Computed values

Task: estimate the rev-vdW-DF2//r2SCAN+rVV10 result for the reaction GeH4(g) + H* → GeH3* + H2(g) (exchange with a surface group; the molecule's Ge atom gives one of its own H atoms to the leaving group, and takes the surface's) at a surface Si atom on H-covered Si(001)-2×1, strained by +1.5% in its plane (2.44 nm² cell) (remark: not checked against measurements).
Answer: binding energy before reaction (negative if bound) -0.21 eV, E_rxn (separated products vs. separated reactants) -0.34 eV, reaction energy from separated reactants to adsorbed products, before desorption -0.38 eV and energy needed to release the adsorbed product into the gas phase 0.04 eV

Task: estimate the HSE06-D3(BJ)//r2SCAN+rVV10 with a ωB97M-V cluster correction result for the etch step (*O)2SiF2 + COF2(g) → (*O)SiF3 + *OCOF (COF2 breaking the Si-O back bond; once the site has reacted with 1 HF) on α-cristobalite SiO2(101) at a single-silanol coverage of 4.9 groups/nm² (1.63 nm² supercell) (remark: not checked against measurements).
Answer: binding energy of the reactant to the surface (negative if bound) -0.40 eV and ΔE (separated reactants → product) -0.16 eV